Calculated properties

r2SCAN + T-matrix and Boltzmann transport predicts that W at the Ga position in wurtzite GaN [P6₃mc] (charge state +1, 2 unpaired electrons, free-carrier scattering neglected, defect concentration 1 × 10²⁰ cm⁻³) (remark: this method missed its lab check on dopants that give free carriers; the defect's scattering is probably a little low; leaves out scattering by the defect's spin or reorientation) has a mean phonon-defect scattering rate (1 THz) of 0.24 ns⁻¹, a mean phonon-defect scattering rate (1.5 THz) of 1.9 ns⁻¹, a mean phonon-defect scattering rate (2 THz) of 16 ns⁻¹, a mean phonon-defect scattering rate (3 THz) of 160 ns⁻¹, a mean phonon-defect scattering rate (4 THz) of 58 ns⁻¹ and a mean phonon-defect scattering rate (6 THz) of 42 ns⁻¹. r2SCAN with semicore states predicts that an O atom (bonded to 3 Ga at 1.84 to 1.96 Å) in amorphous Ga₂O₃ (defect-free, melt-quenched sample 5) (remark: such values missed their lab check; a learned potential made the glass) has a quadrupole coupling C_Q of ¹⁷O of 6.05 MHz. r2SCAN-D4//ωB97X-D3(BJ) predicts that the gas-phase dissociation Mg(OH)(dmap) → Mg(dmap) + OH (dmap: 1-dimethylamino-2-propoxo) (remark: not checked against measurements) has a bond dissociation energy at 0 K of 4.72 eV. ωB97M-V/SMD//B3LYP-D4 predicts that the first transition state in the aqueous cleavage of the Si-C bond of Si(OH)3-CH2F (a cluster model of a low-k film, as made or after a plasma) by HF (3 further explicit waters, etchant at 1 mol/L, associative path; at this point: Si-F forms and H transfer) has a Si-C Wiberg bond order (bond to the leaving group) of 0.75, an intrinsic atomic orbital charge on the central Si of 1.82 e, an intrinsic atomic orbital charge on the leaving C of -0.38 e and a Si-F Wiberg bond order (forming bond) of 0.15.